Computed values

r2SCAN molecular dynamics predicts that one impact of a neutral 15 eV He atom on clean (100) surface of tungsten (incident at 90° to the surface plane, undeflected path 1.87 Å from one W and 1.94 Å from a second, both in the topmost layer, target temperature 0 K, depth increasing inward from the highest host atom) (remark: one trajectory, not a mean) has an instantaneous depth of the bombarding particle 15.4 fs into the trajectory of 0.41 angstrom, an instantaneous depth of the bombarding particle 18.5 fs into the trajectory of 0.02 angstrom, an instantaneous depth of the bombarding particle 24.3 fs into the trajectory of -1.20 angstrom, an instantaneous depth of the bombarding particle 26.9 fs into the trajectory of -1.81 angstrom, an instantaneous depth of the bombarding particle 29.4 fs into the trajectory of -2.43 angstrom and an instantaneous depth of the bombarding particle 34.4 fs into the trajectory of -3.66 angstrom.